SiNH$_6$F [R3m], 2 GPa; r2SCAN+D3(BJ); cell volume per atom: 8.7 Å^3/atom
HgSnZn$_2$Te$_4$ [C2/m]; DFT (PBEsol); ΔH$_f$: -0.19 eV/atom